Calculated properties

trigonal PdAg₂F₆ (P-31m), neutral palladium-on-silver antisite defect (Pd_Ag), 27-atom cell
functional: DFT (r2SCAN)
net spin magnetization integrated over the cell: 1 μ_B
max. atomic spin moment m_s: 1.293 μ_B

trigonal Sn₇Ge₉ (P3m1), neutral germanium vacancy defect (Vac_Ge) (site 9 of 9), 48-atom cell
functional: DFT (r2SCAN)
remark: doubtful: the moment doesn't fit the electron count, so bands are partly filled on this k-mesh
net spin magnetization integrated over the cell: 0.667 μ_B
max. atomic spin moment m_s: 0.096 μ_B

Ag3TeSe3Br (R3m), As substituting for Se, 1 in 12
functional: DFT (r2SCAN)
net spin magnetization integrated over the cell: 1 μ_B
max. atomic spin moment m_s: 0.338 μ_B

trigonal LaRuSbO₆ (P312), bismuth incorporated on the ruthenium sublattice (Bi_Ru), 1 in 6
functional: DFT (r2SCAN)
net spin magnetization integrated over the cell: 11 μ_B
max. atomic spin moment m_s: 1.479 μ_B

aluminum nitride, platinum incorporated on the aluminum sublattice (Pt_Al), 1 in 36
functional: DFT (r2SCAN)
net spin magnetization integrated over the cell: 3 μ_B
max. atomic spin moment m_s: 1.151 μ_B

scheelite-type zirconium silicate, iron incorporated on the zirconium sublattice (Fe_Zr), 1 in 8
functional: r²SCAN+rVV10
net spin magnetization integrated over the cell: 6 μ_B
max. atomic spin moment m_s: 4.154 μ_B

hexagonal InGaS₃ (P6₁), ruthenium incorporated on the indium sublattice (Ru_In), 1 in 6
functional: DFT (r2SCAN)
remark: doubtful: the moment doesn't fit the electron count, so bands are partly filled on this k-mesh
net spin magnetization integrated over the cell: 0.875 μ_B
max. atomic spin moment m_s: 0.502 μ_B

MgVO3 (Cmcm), P substituting for Mg, 1 in 6
functional: SOGGA
net spin magnetization integrated over the cell: 6.999 μ_B
max. atomic spin moment m_s: 1.805 μ_B

LiNbO3-type ZnGeO3 (R3c), Rh substituting for Ge, 1 in 8
functional: DFT (PBEsol)
net spin magnetization integrated over the cell: 1 μ_B
max. atomic spin moment m_s: 0.484 μ_B

cubic Ti₃In (Fm-3m), neutral nitrogen in an interstitial position (Nᵢ), 32-atom cell
functional: DFT (r2SCAN)
remark: doubtful
net spin magnetization integrated over the cell: 20.78 μ_B

monoclinic KLiZnO₂ (C2/m), iron incorporated on the zinc sublattice (Fe_Zn), 1 in 6
functional: DFT (PBEsol)
net spin magnetization integrated over the cell: 4.074 μ_B
max. atomic spin moment m_s: 3.129 μ_B

trigonal Cd₆SSeTe₄ (P3m1), antimony incorporated on the tellurium sublattice (Sb_Te) (site 3 of 4), 1 in 12
functional: r²SCAN+D4
remark: doubtful: the moment doesn't fit the electron count, so bands are partly filled on this k-mesh
net spin magnetization integrated over the cell: 0.556 μ_B
max. atomic spin moment m_s: 0.130 μ_B